PBEsol at r²SCAN's lattice predicts that the hydrogen–arsenic complex (H$_{i}$–As$_{B}$) in cubic BAs (charge 0, C3v symmetry, local vibrational mode: the highest of 2, mainly a stretch of As-H) has a harmonic vibrational frequency (64-site supercell, single k-point) of 1683 cm^-1.

optB88-vdW//rev-vdW-DF2 gives the reaction Al(CH3)2(Cp)* → Al(CH3)(Cp)* + CH3* on Al/Ir-terminated IrAl(110) (remark: the same calculation in rev-vdW-DF2 missed its lab check; an adsorbate's ring lies on the surface, and has nearly left its metal; close to its periodic image, so may depend on the cell's size) an E$_a$ from the adsorbed reactant of 0.38 eV.

HSE06 (relaxed in HSE06) gives substitutional N on the O site in amorphous Ga-Zn-O (Ga:Zn = 2:1) (remark: a learned potential made the glass; not checked against measurements, and a related check on crystals missed) a σ[ε(+1/-1)], site-to-site of 0.22 eV, a σ[ε(+1/0)], site-to-site of 0.29 eV, a σ[ε(0/-1)], site-to-site of 0.38 eV, a standard deviation across defect sites of the +1/-1 thermodynamic transition level measured from the valence band edge of 0.31 eV, a standard deviation across defect sites of the +1/0 thermodynamic transition level measured from the valence band edge of 0.30 eV and a standard deviation across defect sites of the 0/-1 thermodynamic transition level measured from the valence band edge of 0.48 eV.

r²SCAN on HSE06 geometries predicts that the vacancy–hafnium complex (V$_{Al}$–Hf$_{Al}$) in sapphire (Al$_2$O$_3$) (0 charge state, S = 1, near-C1 symmetry) has a sum of Al atomic spin populations of -0.03 electrons, a sum of Hf atomic spin populations of 0.00 electrons and a sum of O atomic spin populations of 2.03 electrons.